Relaxed structures from a DFT study of an O vacancy near the interface of amorphous SiO2 on β-Ga2O3(-201)

They can include metastable forms and reference structures, such as a clean host or a free molecule. Learned potentials proposed many of the starting structures, and made any amorphous part.

A periodic cell (Ga60O155Si33, charge +2), relaxed in HSE06:
248
Lattice="10.5862 0 0 0.3246 10.5813 0 0 0 27.0751" pbc="T T T"
Ga 6.173 8.875 0.152
Ga 7.955 0.603 0.341
Ga 4.004 6.773 0.357
Ga 10.238 2.871 0.634
Ga 1.727 4.719 0.707
O 7.851 9.375 0.702
O 9.729 1.098 0.822
O 5.735 7.238 0.82
O 3.471 5.111 0.88
O 8.991 6.562 1.034
O 2.068 0.34 1.234
O 1.373 3.013 1.186
O 10.689 8.922 1.219
O 6.916 1.665 1.382
O 6.267 4.493 1.44
O 2.924 7.976 1.367
O 4.082 2.363 1.481
O 5.229 9.913 1.478
O 9.056 3.86 1.553
O 0.796 5.95 1.678
Ga 8.946 8.352 2.086
Ga 4.541 4.089 2.233
Ga 0.012 0.052 2.304
Ga 5.311 1.26 2.312
Ga 7.433 3.268 2.314
Ga 6.584 6.127 2.263
Ga 2.439 2.069 2.436
Ga 3.394 9.589 2.367
Ga 1.392 7.503 2.489
Ga 9.678 5.428 2.553
O 7.324 7.785 2.907
Ga 6.085 9.079 3.03
O 9.343 9.993 3.145
O 0.726 1.468 3.317
O 5.064 5.739 3.332
O 1.621 9.296 3.325
O 3.466 0.696 3.428
O 5.759 2.899 3.449
O 2.974 3.646 3.419
O 7.931 5.21 3.431
O 10.048 7.272 3.385
O 6.247 0.124 3.627
O 8.49 2.216 3.644
O 10.709 4.339 3.736
O 4.465 8.586 3.664
O 2.323 6.507 3.794
Ga 7.939 0.547 4.159
Ga 10.179 2.65 4.19
Ga 1.834 4.791 4.234
Ga 4.048 6.907 4.264
Ga 9.883 7.322 5.249
Ga 1.515 9.394 5.226
Ga 3.425 0.876 5.287
Ga 5.581 3.069 5.262
Ga 7.742 5.226 5.274
O 0.982 7.748 5.841
O 3.218 9.775 5.832
O 5.113 1.364 5.852
O 7.261 3.553 5.867
O 9.428 5.651 5.877
O 0.023 0.013 5.992
O 7.833 0.699 6.045
O 6.567 6.443 6.041
O 8.656 8.488 6.015
O 2.271 2.087 6.072
O 10.075 2.79 6.063
O 4.425 4.242 6.072
O 1.663 4.884 6.094
O 3.825 7.048 6.112
Ga 9.355 10.035 7.008
Ga 0.685 1.543 7.069
Ga 8.314 2.47 7.06
Ga 2.875 3.64 7.11
Ga 10.486 4.527 7.093
Ga 5.021 5.784 7.085
Ga 2.029 6.618 7.065
Ga 6.084 0.531 7.241
Ga 7.283 7.8 7.195
Ga 4.032 8.772 7.239
O 5.439 7.648 8.017
O 7.46 9.65 7.988
O 4.808 10.358 7.993
O 9.46 1.193 8.07
O 1.096 3.286 8.139
O 3.268 5.411 8.106
O 0.52 6.042 8.119
O 2.555 8.154 8.149
O 6.781 1.952 8.216
O 8.95 3.93 8.162
O 10.342 8.925 8.227
O 1.69 0.442 8.28
O 3.935 2.583 8.344
O 6.093 4.752 8.313
O 8.283 6.749 8.339
Ga 9.967 7.244 8.869
Ga 1.412 9.403 8.88
Ga 3.339 0.942 8.961
Ga 5.555 3.127 9.004
Ga 7.779 5.092 8.953
Ga 9.319 1.333 9.937
Ga 7.404 9.794 9.941
Ga 0.934 3.42 10.036
Ga 3.103 5.527 9.977
Ga 5.259 7.662 9.953
O 6.994 8.055 10.334
O 9.13 10.219 10.333
O 4.812 5.96 10.431
O 0.403 1.751 10.536
O 2.628 3.863 10.58
O 4.156 8.912 10.629
O 9.818 7.297 10.7
O 1.276 9.412 10.695
O 5.953 0.366 10.764
O 3.128 1.13 10.76
O 5.613 3.258 10.839
O 7.655 5.185 10.803
O 2.004 6.762 10.766
O 10.345 4.567 10.936
O 8.302 2.275 11.274
Ga 7.954 7.037 11.617
Ga 10.191 9.167 11.614
Ga 0.48 6.173 11.722
Ga 2.68 8.357 11.734
Ga 5.716 4.932 11.832
Ga 1.462 0.7 11.897
Ga 4.639 10.454 11.935
Ga 6.416 1.825 11.956
Ga 3.521 2.813 12.025
Ga 8.755 4.136 12.021
O 8.59 8.674 12.41
O 10.345 0.174 12.612
O 6.337 6.505 12.599
O 4.746 1.585 12.744
O 2.921 9.998 12.652
O 4.17 4.432 12.834
O 0.678 7.869 12.84
O 1.905 2.306 12.903
Ga 9.105 1.412 12.973
O 1.42 5.146 13.016
O 8.959 5.97 12.952
O 3.64 7.281 12.996
O 5.682 9.371 13.136
O 6.984 3.715 13.187
O 7.455 0.745 13.336
O 9.689 3.1 13.355
Ga 7.45 9.518 13.537
Ga 3.076 5.698 13.63
Ga 5.362 7.652 13.724
Ga 0.843 3.538 13.758
Si 8.416 6.597 14.433
Si 0.56 7.902 14.478
O 7.376 7.862 14.506
Si 7.004 3.89 14.85
O 9.768 7.266 15.049
O 0.883 9.397 14.956
O 1.651 6.85 15.054
O 7.814 5.276 15.174
O 4.832 7.283 15.417
O 7.678 2.572 15.533
O 5.521 4.017 15.52
O 0.773 4.19 15.462
O 9.311 0.45 15.632
O 3.16 5.185 15.674
Si 1.516 5.501 15.977
Si 0.533 10.469 16.112
O 1.211 1.158 16.302
Si 8.154 1.31 16.423
O 3.284 2.825 16.438
Si 4.212 4.137 16.44
Si 4.894 8.066 16.786
O 6.92 0.384 16.924
O 3.945 9.401 16.868
O 6.425 8.517 17.14
Si 2.178 2.024 17.303
O 0.958 5.947 17.393
O 0.565 9.586 17.452
O 8.966 1.774 17.728
O 4.518 4.624 17.962
O 4.319 7.183 18.037
Si 6.8 9.816 18.015
O 3.091 1.091 18.224
O 8.185 4.186 18.241
O 1.356 2.975 18.329
Si 3.864 10.145 18.315
Si 0.242 6.291 18.807
O 9.209 6.457 18.801
O 5.418 10.152 18.847
Si 8.541 2.766 18.908
Si 4.921 5.944 18.857
O 6.525 6.136 18.876
Si 1.052 9.24 18.955
O 8.04 9.534 19.028
Si 7.961 5.494 19.165
O 2.634 9.501 19.179
O 0.836 7.686 19.308
O 7.167 2.241 19.599
Si 0.728 3.463 19.747
O 0.644 5.077 19.782
O 10.594 10.12 19.849
O 9.817 2.854 19.897
Si 9.048 9.806 20.27
O 4.354 5.948 20.388
O 7.952 4.993 20.706
O 1.596 3.041 21.032
O 8.115 0.438 21.132
Si 6.998 1.585 21.074
O 5.512 0.976 21.29
O 9.188 8.556 21.3
O 3.376 10.295 21.821
Si 4.44 5.621 21.987
O 7.376 2.751 22.128
Si 7.329 4.367 22.059
Si 4.231 0.795 22.249
O 5.771 4.748 22.216
Si 2.406 3.329 22.396
O 3.107 4.79 22.407
O 3.584 2.24 22.486
O 0.961 8.801 22.616
Si 9.886 8.666 22.756
Si 2.254 9.755 22.911
O 4.594 6.904 23.021
O 8.218 4.977 23.25
O 1.324 0.53 23.513
O 9.296 10.008 23.46
O 9.368 7.369 23.58
O 4.819 0.276 23.686
O 1.407 3.117 23.69
O 3.219 9.114 24.074
Si 8.299 6.292 24.163
Si 0.887 1.768 24.417
O 6.792 6.858 24.366
Si 5.218 7.119 24.523
O 9.885 1.611 24.681
Si 8.983 0.243 24.844
Si 4.438 9.926 24.767
O 5.466 8.744 25.317
O 7.647 0.69 25.611
O 8.748 5.859 25.631
O 4.242 6.527 25.622
O 1.534 1.573 25.916
O 9.919 9.697 25.863
O 3.694 0.137 26.108
O 0.298 7.246 26.312
O 1.797 9.471 26.304
Si 2.18 0.294 26.678
O 10.722 4.621 26.693
Si 0.382 8.813 26.66
Si 9.851 6.054 26.766

A periodic cell (Ga60O155Si33, charge +1, net moment 1 μB), relaxed in HSE06:
248
Lattice="10.5862 0 0 0.3246 10.5813 0 0 0 27.0751" pbc="T T T"
Ga 4.119 6.833 0.296
Ga 8.013 0.596 0.372
Ga 10.279 2.897 0.648
Ga 1.773 4.766 0.693
O 9.792 1.12 0.857
O 3.525 5.169 0.851
O 5.832 7.171 0.908
O 8.067 9.402 0.895
O 1.439 3.035 1.13
O 9.004 6.534 1.052
O 2.093 0.329 1.234
Ga 6.4 8.834 1.312
O 10.786 8.888 1.275
O 3.08 7.994 1.424
O 6.967 1.616 1.452
O 4.135 2.371 1.505
O 6.304 4.465 1.487
O 9.09 3.851 1.605
O 5.163 10.104 1.551
O 0.867 5.971 1.724
Ga 4.564 4.088 2.217
Ga 0.164 0.084 2.276
Ga 7.456 3.226 2.313
Ga 6.592 6.103 2.329
Ga 9.062 8.455 2.253
Ga 5.333 1.201 2.358
Ga 2.487 2.091 2.409
Ga 1.514 7.547 2.434
Ga 3.56 9.607 2.441
Ga 9.708 5.464 2.537
O 7.242 7.972 2.929
O 0.799 1.524 3.32
O 1.733 9.31 3.344
O 9.54 10.052 3.271
O 2.989 3.684 3.403
O 5.096 5.684 3.41
O 10.047 7.288 3.425
O 3.496 0.741 3.486
O 5.797 2.855 3.475
O 7.965 5.321 3.46
O 6.37 0.061 3.694
O 8.534 2.278 3.69
O 4.592 8.556 3.742
O 0.135 4.39 3.76
O 2.337 6.551 3.825
Ga 8.038 0.598 4.17
Ga 10.239 2.685 4.191
Ga 1.855 4.827 4.223
Ga 4.066 6.888 4.275
Ga 6.306 8.956 4.302
Ga 1.552 9.406 5.22
Ga 3.439 0.909 5.322
Ga 5.61 3.076 5.267
Ga 7.778 5.23 5.289
Ga 9.932 7.319 5.277
O 5.133 1.38 5.888
O 7.283 3.57 5.892
O 9.453 5.662 5.915
O 1.014 7.772 5.875
O 3.243 9.8 5.863
O 0.073 0.025 6.019
O 6.588 6.444 6.04
O 8.698 8.507 6.006
O 7.891 0.73 6.072
O 2.29 2.112 6.106
O 10.112 2.806 6.075
O 4.452 4.24 6.094
O 1.689 4.901 6.099
O 3.843 7.04 6.134
Ga 9.399 10.054 7.013
Ga 0.712 1.557 7.087
Ga 8.344 2.479 7.066
Ga 2.899 3.658 7.122
Ga 10.518 4.535 7.102
Ga 5.041 5.787 7.091
Ga 2.06 6.631 7.076
Ga 6.116 0.522 7.24
Ga 7.272 7.85 7.168
Ga 4.079 8.782 7.234
O 5.456 7.644 8.036
O 7.501 9.666 8.007
O 4.843 10.362 8.034
O 9.498 1.211 8.089
O 3.283 5.412 8.122
O 0.541 6.06 8.132
O 6.809 1.95 8.23
O 1.115 3.303 8.158
O 8.972 3.945 8.174
O 2.599 8.167 8.164
O 10.366 8.943 8.242
O 1.713 0.46 8.309
O 6.108 4.762 8.323
O 8.28 6.786 8.325
O 3.95 2.597 8.368
Ga 7.797 5.12 8.937
Ga 9.97 7.259 8.857
Ga 1.446 9.408 8.88
Ga 3.37 0.949 8.976
Ga 5.584 3.128 8.999
Ga 9.333 1.341 9.942
Ga 7.41 9.809 9.944
Ga 0.944 3.427 10.042
Ga 3.113 5.531 9.983
Ga 5.267 7.673 9.955
O 4.818 5.973 10.441
O 6.997 8.074 10.355
O 9.134 10.232 10.354
O 0.411 1.764 10.559
O 2.632 3.873 10.598
O 4.167 8.922 10.643
O 9.819 7.302 10.695
O 1.286 9.417 10.7
O 5.958 0.376 10.776
O 3.138 1.141 10.776
O 5.62 3.263 10.838
O 7.665 5.197 10.792
O 2.011 6.769 10.767
O 10.352 4.573 10.94
O 8.307 2.284 11.272
Ga 7.964 7.039 11.612
Ga 10.198 9.172 11.614
Ga 0.487 6.18 11.713
Ga 2.686 8.367 11.732
Ga 5.72 4.935 11.825
Ga 1.468 0.706 11.905
Ga 4.645 10.463 11.942
Ga 6.416 1.839 11.962
Ga 3.525 2.816 12.028
Ga 8.759 4.14 12.007
O 8.605 8.668 12.426
O 10.351 0.178 12.618
O 6.346 6.503 12.601
O 2.925 10.004 12.662
O 4.75 1.593 12.757
O 4.175 4.439 12.832
O 0.669 7.866 12.836
O 1.91 2.311 12.917
Ga 9.105 1.414 12.963
O 1.419 5.153 13.015
O 8.951 5.961 12.952
O 3.64 7.284 12.987
O 5.685 9.376 13.144
O 6.968 3.708 13.171
O 7.457 0.745 13.327
O 9.682 3.104 13.35
Ga 7.455 9.517 13.537
Ga 3.079 5.702 13.624
Ga 0.836 3.544 13.749
Ga 5.363 7.652 13.713
Si 8.396 6.585 14.428
Si 0.539 7.896 14.471
O 7.369 7.86 14.509
Si 6.968 3.877 14.832
O 0.845 9.396 14.942
O 9.756 7.241 15.046
O 1.643 6.862 15.05
O 7.774 5.266 15.162
O 0.736 4.198 15.449
O 4.813 7.264 15.393
O 7.634 2.555 15.508
O 5.477 3.983 15.488
O 9.251 0.426 15.607
O 3.131 5.17 15.642
Si 1.491 5.505 15.957
Si 0.474 10.46 16.099
O 1.139 1.156 16.296
Si 8.09 1.284 16.395
O 3.211 2.814 16.424
Si 4.167 4.106 16.409
Si 4.849 8.049 16.763
O 3.9 9.385 16.834
O 6.853 0.359 16.888
O 6.375 8.498 17.135
Si 2.108 2.016 17.302
O 0.936 5.95 17.372
O 0.492 9.569 17.43
O 8.889 1.747 17.704
O 4.48 4.593 17.922
O 4.247 7.154 17.989
Si 6.743 9.804 18.002
O 3.028 1.069 18.2
O 8.067 4.154 18.184
O 1.288 2.952 18.34
Si 3.803 10.123 18.285
O 9.134 6.427 18.706
Si 4.864 5.921 18.812
O 6.464 6.141 18.816
Si 10.753 6.282 18.761
O 5.354 10.139 18.821
Si 8.428 2.742 18.87
Si 0.983 9.221 18.933
O 7.982 9.542 19.019
Si 7.887 5.474 19.105
O 2.57 9.465 19.13
O 0.745 7.673 19.285
O 7.066 2.199 19.565
Si 0.609 3.458 19.734
O 0.541 5.07 19.738
O 10.539 10.106 19.828
O 9.7 2.851 19.852
O 4.294 5.897 20.323
Si 8.995 9.806 20.266
O 7.889 4.979 20.642
O 8.104 0.459 21.115
Si 6.94 1.559 21.059
O 1.382 3.072 21.073
O 5.494 0.88 21.291
O 9.1 8.567 21.306
O 3.321 10.279 21.729
Si 4.388 5.592 21.93
Si 7.293 4.356 22.017
O 7.321 2.74 22.085
Si 4.136 0.82 22.164
O 3.535 2.297 22.153
O 5.731 4.728 22.157
Si 2.337 3.341 22.34
O 3.031 4.798 22.34
O 0.887 8.797 22.535
Si 9.827 8.664 22.757
Si 2.166 9.783 22.816
O 4.518 6.876 22.913
O 8.26 4.929 23.166
O 1.193 0.592 23.291
O 9.291 10.008 23.504
O 9.319 7.354 23.565
O 4.54 0.527 23.701
O 1.492 3.095 23.728
O 3.055 9.202 24.03
Si 8.27 6.231 24.119
O 6.736 6.651 24.261
Si 0.942 1.719 24.391
Si 5.222 7.184 24.37
O 5.522 8.766 24.637
Si 4.402 9.897 24.641
O 9.952 1.606 24.751
Si 9.02 0.251 24.888
O 8.733 5.807 25.594
O 4.288 6.68 25.575
O 7.705 0.734 25.661
O 1.686 1.407 25.815
O 9.954 9.712 25.917
O 4.099 10.46 26.133
O 0.251 7.229 26.316
O 1.83 9.357 26.36
Si 2.279 0.159 26.674
O 10.72 4.636 26.726
Si 0.389 8.78 26.694
Si 9.8 6.041 26.752

A periodic cell (Ga60O155Si33), relaxed in HSE06:
248
Lattice="10.5862 0 0 0.3246 10.5813 0 0 0 27.0751" pbc="T T T"
Ga 4.143 6.86 0.334
Ga 7.993 0.575 0.399
Ga 10.29 2.878 0.656
Ga 1.787 4.765 0.689
O 3.537 5.182 0.844
O 9.792 1.101 0.85
O 9.004 6.496 1.045
O 5.828 7.22 0.984
O 8.035 9.409 0.974
O 1.453 3.03 1.117
O 2.078 0.331 1.232
O 10.772 8.876 1.29
O 6.961 1.638 1.448
O 3.057 8.011 1.415
O 4.138 2.389 1.51
O 6.314 4.495 1.498
Ga 6.379 8.864 1.546
O 5.127 10.144 1.535
O 9.103 3.835 1.6
O 0.873 5.963 1.714
Ga 4.575 4.104 2.222
Ga 0.165 0.082 2.284
Ga 7.458 3.245 2.314
Ga 9.027 8.473 2.331
Ga 5.332 1.209 2.365
Ga 2.491 2.105 2.417
Ga 6.604 6.131 2.374
Ga 1.494 7.552 2.43
Ga 9.715 5.455 2.527
Ga 3.557 9.615 2.453
O 7.253 7.962 3.035
O 0.793 1.538 3.311
O 1.727 9.322 3.345
O 9.553 10.064 3.3
O 2.988 3.696 3.404
O 5.092 5.678 3.423
O 10.072 7.281 3.42
O 3.477 0.761 3.493
O 5.797 2.864 3.477
O 7.983 5.287 3.46
O 6.351 0.03 3.663
O 8.527 2.276 3.686
O 4.612 8.574 3.708
O 0.142 4.388 3.756
O 2.339 6.561 3.812
Ga 8.005 0.596 4.156
Ga 10.229 2.687 4.191
Ga 1.858 4.84 4.225
Ga 4.073 6.917 4.252
Ga 6.213 9.047 4.621
Ga 1.558 9.417 5.22
Ga 3.434 0.927 5.323
Ga 5.61 3.082 5.267
Ga 7.799 5.205 5.287
Ga 9.969 7.306 5.275
O 5.128 1.391 5.885
O 7.29 3.55 5.89
O 9.474 5.652 5.902
O 1.046 7.776 5.872
O 3.245 9.818 5.859
O 0.091 0.038 6.028
O 6.593 6.367 6.041
O 8.792 8.509 6.013
O 7.901 0.729 6.062
O 2.288 2.125 6.114
O 10.114 2.811 6.077
O 4.449 4.233 6.102
O 1.692 4.909 6.102
O 3.85 7.034 6.117
Ga 7.202 7.935 7
Ga 9.414 10.052 7.006
Ga 0.715 1.563 7.086
Ga 8.341 2.477 7.067
Ga 2.902 3.666 7.122
Ga 10.521 4.546 7.103
Ga 5.053 5.785 7.078
Ga 2.074 6.645 7.078
Ga 6.131 0.478 7.193
Ga 4.135 8.78 7.185
O 5.447 7.617 8.04
O 7.545 9.687 8.02
O 4.86 10.359 8.049
O 9.506 1.227 8.087
O 3.277 5.416 8.121
O 0.529 6.087 8.125
O 2.638 8.181 8.148
O 6.807 1.928 8.214
O 1.112 3.316 8.162
O 8.961 3.969 8.165
O 1.716 0.477 8.324
O 6.091 4.755 8.334
O 8.229 6.848 8.268
O 10.387 8.973 8.261
O 3.944 2.606 8.381
Ga 9.922 7.287 8.806
Ga 7.782 5.176 8.885
Ga 1.48 9.404 8.87
Ga 3.386 0.946 8.966
Ga 5.598 3.108 8.984
Ga 9.339 1.344 9.927
Ga 5.272 7.68 9.927
Ga 7.414 9.817 9.92
Ga 0.951 3.427 10.035
Ga 3.122 5.533 9.972
O 6.987 8.095 10.382
O 9.131 10.249 10.38
O 4.816 5.987 10.454
O 0.408 1.772 10.571
O 2.632 3.882 10.605
O 9.816 7.308 10.666
O 4.18 8.923 10.653
O 1.303 9.422 10.698
O 5.968 0.373 10.789
O 3.146 1.143 10.775
O 5.619 3.258 10.832
O 7.668 5.212 10.765
O 2.027 6.772 10.769
O 10.361 4.576 10.933
O 8.31 2.293 11.258
Ga 7.972 7.04 11.59
Ga 10.206 9.174 11.595
Ga 0.488 6.189 11.682
Ga 2.699 8.37 11.728
Ga 5.726 4.938 11.802
Ga 1.478 0.701 11.895
Ga 4.657 10.458 11.936
Ga 6.417 1.843 11.96
Ga 3.535 2.807 12.011
Ga 8.764 4.146 11.974
O 8.631 8.652 12.439
O 10.363 0.175 12.621
O 6.361 6.487 12.614
O 2.936 10.005 12.666
O 4.754 1.591 12.763
O 4.185 4.431 12.826
O 0.673 7.861 12.825
Ga 9.112 1.417 12.919
O 1.918 2.311 12.913
O 8.952 5.953 12.936
O 1.414 5.163 13.007
O 3.646 7.289 12.998
O 6.966 3.693 13.166
O 5.69 9.376 13.156
O 7.472 0.745 13.322
O 9.68 3.107 13.333
Ga 7.465 9.516 13.515
Ga 3.083 5.693 13.589
Ga 0.835 3.546 13.723
Ga 5.376 7.646 13.711
Si 8.39 6.578 14.405
Si 0.533 7.886 14.456
O 7.371 7.859 14.509
Si 6.966 3.871 14.82
O 0.835 9.385 14.939
O 9.753 7.225 15.032
O 7.771 5.26 15.149
O 1.64 6.864 15.051
O 0.739 4.19 15.434
O 4.823 7.26 15.399
O 7.631 2.553 15.511
O 5.477 3.976 15.491
O 9.242 0.412 15.62
O 3.13 5.166 15.639
Si 1.49 5.499 15.939
Si 0.469 10.45 16.092
O 1.135 1.147 16.291
Si 8.084 1.28 16.392
O 3.21 2.81 16.43
Si 4.164 4.106 16.403
Si 4.85 8.044 16.764
O 3.901 9.381 16.837
O 6.844 0.361 16.895
O 6.373 8.495 17.147
Si 2.101 2.01 17.296
O 0.929 5.934 17.361
O 0.495 9.564 17.428
O 8.877 1.742 17.707
O 4.476 4.592 17.92
O 4.244 7.154 17.994
Si 6.737 9.806 18.008
O 3.014 1.062 18.2
O 8.051 4.146 18.185
O 1.275 2.942 18.335
Si 3.798 10.118 18.286
Si 10.748 6.272 18.747
O 9.128 6.418 18.699
Si 4.857 5.917 18.814
O 6.457 6.139 18.82
O 5.348 10.141 18.826
Si 8.414 2.736 18.871
Si 0.981 9.212 18.929
O 7.976 9.543 19.026
Si 7.88 5.469 19.104
O 2.567 9.454 19.131
O 0.739 7.662 19.273
O 7.055 2.192 19.572
Si 0.598 3.452 19.728
O 0.534 5.064 19.73
O 9.688 2.849 19.85
O 10.537 10.095 19.826
O 4.289 5.892 20.327
Si 8.994 9.802 20.271
O 7.885 4.974 20.64
O 8.11 0.46 21.116
Si 6.938 1.552 21.067
O 1.37 3.068 21.067
O 5.497 0.866 21.309
O 9.094 8.566 21.31
O 3.321 10.267 21.725
Si 4.383 5.582 21.936
Si 7.291 4.352 22.019
O 3.527 2.291 22.124
O 7.322 2.736 22.088
Si 4.126 0.813 22.168
O 5.726 4.714 22.151
Si 2.328 3.329 22.335
O 3.024 4.786 22.336
O 0.882 8.793 22.527
Si 9.824 8.66 22.764
Si 2.163 9.773 22.816
O 4.516 6.856 22.927
O 8.26 4.924 23.162
O 1.195 0.586 23.281
O 9.287 9.999 23.514
O 9.326 7.341 23.558
O 4.503 0.542 23.712
O 1.483 3.08 23.72
O 3.049 9.185 24.024
Si 8.277 6.222 24.125
O 6.745 6.651 24.254
Si 0.942 1.703 24.396
Si 5.234 7.189 24.378
O 5.531 8.779 24.58
Si 4.391 9.889 24.642
O 9.955 1.575 24.76
Si 9.008 0.23 24.912
O 8.746 5.785 25.586
O 4.32 6.711 25.602
O 7.698 0.73 25.678
O 1.702 1.404 25.806
O 9.907 9.672 25.933
O 4.082 10.428 26.133
O 0.249 7.216 26.317
O 1.789 9.37 26.345
Si 2.267 0.148 26.682
O 0.147 4.62 26.714
Si 0.366 8.765 26.715
Si 9.806 6.019 26.759
